In2PdLaSi in Imm2, #44 was studied in r²SCAN+SOC, where its ΔE_f equals -0.63 eV per atom. Within r²SCAN, Lu2Ba3S6 in I4/mmm, #139 is found to have a minimum optical phonon frequency ω_min at the Γ point (imaginary modes negative) of 33.14 cm-1, a mean electronic dielectric constant ε_∞ of 4.841 and a polarization-averaged long-wavelength refractive index of 2.200. HfSTe in P-3m1 was studied in LDA, where its volume per atom equals 24.0 Å3/atom. Cs2KF3 in I4/mmm, #139 was studied in HSE06+BSE, where its electron–hole binding energy of the lowest direct excitonic state equals 1.083 eV, its lowest bright exciton energy equals 3.536 eV and its n_BSE(589 nm) equals 1.534. Within HSE06, SnHgCu2S2Se2 in C2, #5 is found to have a calculated min. direct gap of 0.609 eV and a harmonic mean of the directional hole effective masses of 0.239 m_e. InRu3Zr2 in P4/mmm, #123 was studied in r²SCAN, where its bulk resistivity at room temperature equals 9.1 μΩ-cm. Ba2Nb2O7 in C2/m (at 4 GPa) was studied in r²SCAN (remark: without LO-TO splitting), where its highest optical phonon frequency at Γ equals 880 cm-1. Within optB88-vdW, NiCoZr2 in P21/m, #11 (-1% biaxial strain parallel to (001)) is found to have a DOS within ~0.2 eV of E_F of 0.854 states/eV per atom.